DFT results

## VNi2Zn (P4/mmm, no. 123)
r2SCAN results
resistivity ρ at 300 K: 12.8 μΩ cm

## LaIn2HgSi (I4mm, no. 107)
PBEsol results
remark: without LO-TO splitting
highest Γ-point phonon frequency: 275 cm^-1

## Cd2GeSiSb4 (I-4)
PBEsol results
lowest zone-centre optic mode frequency (negative when imaginary): 32.78 cm^-1
Tr(κ_L)/3 at 300 K: 4.753 W/m-K
in-plane (⊥ c) lattice thermal conductivity at 300 K: 4.981 W/m-K
c-axis lattice thermal conductivity at 300 K: 4.296 W/m-K
Tr(κ_L)/3 at 300 K with zero isotopic mass variance: 4.807 W/m-K

## Cu2HgIn2Se3S2 (Cm, no. 8)
PET-OMAD-S (machine-learned potential) results
Voigt–Reuss–Hill shear modulus: 19.90 GPa
E_Hill: 53.87 GPa
highest zone-center phonon frequency of the computed cell: 309.7 cm^-1
ΔH_mix relative to Cu2HgIn2S5 (Cm) and Cu2HgIn2Se5 (Cm): -0.666 meV/atom
ν (Hill average): 0.354
aggregate compressional wave velocity V_P: 3.804 km/s

## Ti4ZrN4 (I4/m, no. 87)
MACE-MPA-0 (machine-learned potential) results
remark: without LO-TO splitting
highest Γ-point phonon frequency: 538 cm^-1

## BaRhAg2 (R3m, no. 160)
PET-MAD-S 1.6 (machine-learned potential) results
elastic stiffness c44: 6.69 GPa
ν (Hill average): 0.314

## K2GeMoN4 (I-4, no. 82)
LDA results
effective mass of electrons: 1.22 m_0

## Pb3Sn3SeS5 (Cm, no. 8), -1.5% equibiaxial strain in (100)
r2SCANh results
theoretical smallest valence-to-conduction band gap at the same k-point: 1.259 eV

## La4Se3SCl4 (Pm, no. 6)
PBEsol results
volume: 23.9 A^3/atom

## Cu2MnSiSe4 (I-42m, no. 121)
r2SCAN+rVV10 results
net magnetic moment μ: 0.62 μ_B/atom

## yttrium niobate (I41/amd, no. 141), shear strain of +3% between the [100] and [001] directions
PBEsol results
remark: without LO-TO splitting
highest Γ-point phonon frequency: 897 cm^-1
lab value: unstrained YNbO4 (M fergusonite (monoclinic), C2/c): highest zone-centre phonon 832 cm⁻¹ (Raman-active modes only, Raman spectroscopy)

## Ca3SeC3 (P-6m2), +1% biaxial strain in the (0001) plane
HSE06 results
cell parameter a: 4.125 Å
length of lattice vector c: 9.219 Å
density: 2.875 g/cc
avg. NN distance r_NN: 2.137 Å
shortest center-to-vertex distance in the C coordination polyhedron: 1.326 Å
longest C–X distance (X = first-shell neighbor): 1.326 Å

## In3Ga2As2Bi3 (R3m)
HSE06 results
formation energy from the elements: -0.15 eV/atom

## MnFePt2 (I-4m2)
r2SCAN results
remark: without LO-TO splitting
highest Γ-point phonon frequency: 225 cm^-1

## ordered CaS0.5Se0.5 (R-3m, no. 166), +0.75% equibiaxial strain in (0001)
r2SCAN results
remark: without LO-TO splitting
highest Γ-point phonon frequency: 264 cm^-1

## La2PtSe (R-3m, no. 166)
SOGGA results
volume: 27.0 A^3/atom

## InY2Ag (P4/mmm)
HSE06 results
compression modulus: 65 GPa

## MgCu2Al3 (P4/mmm, no. 123)
r2SCAN results
formation energy from the elements: -0.12 eV/atom

## Ti2BTe (R-3m, no. 166), at the lattice parameters of Hf2BTe
r2SCAN results
DOS within ~0.2 eV of E_F: 0.705 states/eV per atom
mean Fermi speed: 3.014 10⁵ m/s
direction-averaged Drude plasma frequency: 3.283 eV
ω_p (basal plane): 3.876 eV
ω_p ∥ c: 1.512 eV
bulk resistivity × MFP, directional mean: 15.24 10⁻¹⁶ Ω m²

## K4InI3Br2 (C2/m, no. 12), [010] axis strained by +3%, remaining dimensions unchanged
HSE06 results
theoretical smallest valence-to-conduction band gap at the same k-point: 3.472 eV

## SrMgAuGe2 (I-4m2, no. 119)
PET-OMat-S (machine-learned potential) results
highest zone-center phonon frequency of the computed cell: 255.6 cm^-1

## Na2SrS2 (P-3m1, no. 164)
mTASK results
effective mass of electrons: 0.71 m_0

## Gd2B (R-3m, no. 166)
HSE06 results
compression modulus: 44 GPa

## TaMoSi2P2 (P4mm, no. 99)
r2SCAN results
ρ_0λ along c: 30.86 10⁻¹⁶ Ω m²

## ordered Mg0.5Hg0.5SiSb2 (I-4, no. 82)
r2SCAN results
directionally averaged hole effective mass (harmonic mean): 0.115 m_0
Voigt–Reuss–Hill shear modulus: 24.39 GPa
E_Hill: 62.96 GPa
elastic stiffness c11: 74.38 GPa
elastic stiffness c12: 38.05 GPa

## ordered Zn0.2Hg0.8S0.2Se0.2Te0.6 (Cm, no. 8)
PET-MAD-S 1.6+D3(BJ) (machine-learned potential) results
volume: 30.0 A^3/atom

## BSF (Amm2, no. 38)
HSE06+D3 results
cell parameter a: 2.966 Å
density: 1.866 g/cc
avg. NN distance r_NN: 1.483 Å

## MgTiPdIn (F-43m, no. 216), at the lattice parameters of MgScPdIn
r2SCAN results
avg. NN distance r_NN: 2.918 Å
mean distance between the titanium site and the 8 closest atoms: 2.918 Å

## half-Heusler ZrNiGe (F-43m, no. 216), +3% equibiaxial strain in (001)
PBEsol results
total energy per atom referenced to zero strain: 25.24 meV/atom
half-trace of the in-plane stress tensor (compression negative): 7.918 GPa

## Ni3In2Se2 (R-3m), -1.5% biaxial strain in the (11-20) plane
HSE06 results
volume: 16.9 A^3/atom

## LaCu2InO4 (P-3m1, no. 164)
B3PW91 results
theoretical smallest valence-to-conduction band gap at the same k-point: 2.612 eV

## SeTe2 (P1, no. 1), -1% equibiaxial strain in (001)
LDA results
remark: without LO-TO splitting
highest Γ-point phonon frequency: 162 cm^-1